Simulation summary

Formula, Symmetry, Method, Shear modulus [GPa], Young's modulus [GPa]
TlGeS, "P-3m1, #164", r2SCAN+rVV10, 16, 41